Calculated properties

According to RPBE-D3//r²SCAN+rVV10, RuCp2 adsorbed on fluorinated monoclinic ZrO2(001), with 7.5 bridging F per nm² (coverage 0.93 per nm², intact) (remark: not checked against measurements) has an adsorption energy, negative when adsorption is favourable of -0.59 eV.
At the HSE06-D3//r²SCAN+rVV10 level, CO on Si(111) terminated by one OH group per surface Si atom (associative (non-dissociative) adsorption at 0.87 nm⁻²) (remark: not checked against measurements; an idealized termination) shows an adsorption energy, negative when adsorption is favourable of -0.25 eV.
According to optB88-vdW//rev-vdW-DF2, MoOCl adsorbed on Si-terminated Mo3Si(110) precovered with 14.8 Si per nm² (1.35 nm² cell) (remark: the same calculation in rev-vdW-DF2 missed its lab check on clean surfaces; an adsorbed state may be short-lived; the layer has a lower arrangement that the search missed) has a surface binding energy of the adsorbate, Eb (negative if bound) of -5.04 eV and a ΔΔE_ads vs. clean surface (positive = weaker binding) of 0.05 eV.
At the RPBE-D3//r²SCAN+rVV10 level, SiH2(NHtBu)2 adsorbed on 4H-SiC(0001), with one H on each top Si atom (associative (non-dissociative) adsorption at 0.64 nm⁻²) (remark: not checked against measurements) shows an adsorption energy, negative when adsorption is favourable of -0.52 eV.
At the r²SCAN+rVV10//rev-vdW-DF2 level, SiH3N(CH3)2 adsorbed on CsCl-type RuSi(110), Ru/Si termination, Cl precoverage 7.2 nm⁻² (slab cell with a surface area of 0.97 nm²) (remark: the same calculation in rev-vdW-DF2 missed its lab check on clean surfaces; the surface itself rearranges; the layer rearranges into a higher form than its reference, and a lower one may exist) shows a surface binding energy of the adsorbate, Eb (negative if bound) of -1.32 eV.
According to RPBE//rev-vdW-DF2, MoF5 adsorbed on Mo(110) precovered with 7.1 CH3 per nm² (1.12 nm² cell) (remark: the same calculation in rev-vdW-DF2 missed its lab check on clean surfaces; the layer rearranges into a higher form than its reference, and a lower one may exist) has a surface binding energy of the adsorbate, Eb (negative if bound) of -0.41 eV.
According to optB88-vdW//rev-vdW-DF2, HCOOH adsorbed on O-precovered Ru(0001) with 9.8 O atoms per nm² (slab cell with a surface area of 1.02 nm²) (remark: the same calculation in rev-vdW-DF2 missed its lab check on clean surfaces) has a surface binding energy of the adsorbate, Eb (negative if bound) of -0.97 eV and a ΔΔE_ads vs. clean surface (positive = weaker binding) of -0.10 eV.
According to HSE06-D3//r²SCAN+rVV10, MoF6 on hydroxylated monoclinic HfO2(001) with 7.6 bridging OH per nm² (associative (non-dissociative) adsorption at 0.95 nm⁻²) (remark: not checked against measurements; at best metastable, as a reacted form is lower in r2SCAN+rVV10) has an adsorption energy, negative when adsorption is favourable of -1.53 eV.
At the r²SCAN+rVV10//rev-vdW-DF2 level, H2 adsorbed on I-precovered (5.6 nm⁻²) Al-terminated RuAl(100) (slab cell with a surface area of 1.07 nm²) (remark: the same calculation in rev-vdW-DF2 missed its lab check on clean surfaces; a stray imaginary mode, so a lower structure may lie near) shows a surface binding energy of the adsorbate, Eb (negative if bound) of -0.06 eV and a ΔΔE_ads vs. clean surface (positive = weaker binding) of -0.01 eV.
According to r²SCAN+rVV10//rev-vdW-DF2, RhCl(PF3)2 adsorbed on Rh(111) precovered with 7.6 CO per nm² (1.57 nm² cell) (remark: the same calculation in rev-vdW-DF2 missed its lab check on clean surfaces; the slab's lower magnetic state isn't used) has a surface binding energy of the adsorbate, Eb (negative if bound) of -3.13 eV.
According to RPBE//rev-vdW-DF2, HCOOH coadsorbed with acac on Ir(111) (acac preadsorbed at 3.1 nm⁻²) (1.61 nm² cell, acac: acetylacetonate) (remark: the same calculation in rev-vdW-DF2 missed its lab check on clean surfaces; the layer rearranges into a lower form than its reference; the layer has a lower arrangement that the search missed; the search may have missed a lower arrangement of the layer) has a surface binding energy of the adsorbate, Eb (negative if bound) of -0.30 eV.
At the optB88-vdW//rev-vdW-DF2 level, Al(CH3CH(CH2)CH3)3 adsorbed on Al/Ni-terminated NiAl(110) precovered with 1.8 PF3 per nm² (slab cell with a surface area of 1.64 nm²) (remark: the same calculation in rev-vdW-DF2 missed its lab check on clean surfaces; an adsorbed state may be short-lived) shows a surface binding energy of the adsorbate, Eb (negative if bound) of -1.71 eV.
According to ωB97M-V//r²SCAN+rVV10, WF6 on the clean TiO2-terminated tetragonal SrTiO3(001) surface (associative (non-dissociative) adsorption at 0.83 nm⁻²) (remark: not checked against measurements; the real surface's reconstruction is left out; at best metastable, as a reacted form is lower in r2SCAN+rVV10) has an adsorption energy, negative when adsorption is favourable of -2.63 eV.
At the r²SCAN+rVV10//rev-vdW-DF2 level, AlH2I on the Al-terminated (10-11) surface of Ni2Al3 (remark: the same calculation in rev-vdW-DF2 missed its lab check) shows a surface binding energy of the adsorbate, Eb (negative if bound) of -2.67 eV and a formation energy relative to Al(s), HI(g) and H2(g) of -2.65 eV.
At the ωB97M-V//r²SCAN+rVV10 level, Pt(MeCp)Me3 adsorbed on bare wurtzite ZnO(10-10) (associative (non-dissociative) adsorption at 0.75 nm⁻²) (remark: not checked against measurements; partly dissociated, with a bond stretched by over 18%) shows an adsorption energy, negative when adsorption is favourable of -1.26 eV.
According to HSE06-D3//r²SCAN+rVV10, SiHMe3 adsorbed on amorphous Al2O3 with 7.2 F per nm² (coverage 0.90 per nm², intact) (remark: not checked against measurements; one small patch, and a learned potential made the glass; the surface is metastable, as it has a lower form) has an adsorption energy, negative when adsorption is favourable of -1.00 eV.
At the RPBE//rev-vdW-DF2 level, AlHCl2 adsorbed on Al/Cu-terminated θ-CuAl2(101) (remark: the same calculation in rev-vdW-DF2 missed its lab check) shows a surface binding energy of the adsorbate, Eb (negative if bound) of -0.77 eV and a formation energy relative to Al(s), HCl(g) and H2(g) of -2.39 eV.
At the rev-vdW-DF2 level, Sc(Me-amd)Cp2 adsorbed on Al/Sc-terminated Al3Sc(111) precovered with 3.4 C2H5 per nm² (2.03 nm² cell, Me-amd: N,N'-dimethylacetamidinate) (remark: this method missed its lab check on clean surfaces) shows a surface binding energy of the adsorbate, Eb (negative if bound) of -0.82 eV.
At the HSE06-D3//r²SCAN+rVV10 level, adsorbed WF6 on a GaN(0001) surface with H on 75% of the top Ga atoms (associative (non-dissociative) adsorption at 0.95 nm⁻²) (remark: not checked against measurements; the slab has an unscreened polarization field; a bond of the surface opens) shows an adsorption energy, negative when adsorption is favourable of -0.93 eV.
At the HSE06-D3//r²SCAN+rVV10 level, OH adsorbed on α-cristobalite SiO2(101) with 4.9 Si-H per nm² (associative (non-dissociative) adsorption at 0.61 nm⁻²) (remark: not checked against measurements; at best metastable, as a reacted form is lower in r2SCAN+rVV10) shows an adsorption energy, negative when adsorption is favourable of -0.11 eV.
At the r²SCAN+rVV10//rev-vdW-DF2 level, SiH2Cl2 adsorbed on Si-terminated NbSi2(10-12) precovered with 7.8 CH3O per nm² (1.53 nm² cell) (remark: the same calculation in rev-vdW-DF2 missed its lab check on clean surfaces; the surface itself rearranges; an adsorbed state may be short-lived; it may split as it lands) shows a surface binding energy of the adsorbate, Eb (negative if bound) of -0.29 eV.
According to r²SCAN+rVV10, EtOH adsorbed on bare diamond(100), with symmetric dimers (2×1) (associative (non-dissociative) adsorption at 0.99 nm⁻²) (remark: this method missed its lab check; a lower magnetic state wasn't used; at best metastable, as a reacted form is lower in r2SCAN+rVV10) has an adsorption energy, negative when adsorption is favourable of -0.42 eV.
At the rev-vdW-DF2 level, N2H4(ads) on clean Pd(111) (associative (non-dissociative) adsorption at 0.95 nm⁻²) (remark: the same calculation in r2SCAN+rVV10 missed its lab check) shows an adsorption energy, negative when adsorption is favourable of -1.25 eV.
According to RPBE//rev-vdW-DF2, Si2Cl6 adsorbed on Si-terminated tetragonal MoSi2(112) precovered with 1.8 C6H6 per nm² (1.65 nm² cell) (remark: the same calculation in rev-vdW-DF2 missed its lab check on clean surfaces) has a surface binding energy of the adsorbate, Eb (negative if bound) of 0.44 eV.
According to RPBE-D3//r²SCAN+rVV10, Ti(OiPr)4 adsorbed on bare GaAs(110) (associative (non-dissociative) adsorption at 0.55 nm⁻²) (remark: the same calculation in r2SCAN+rVV10 missed its lab check) has an adsorption energy, negative when adsorption is favourable of -1.30 eV.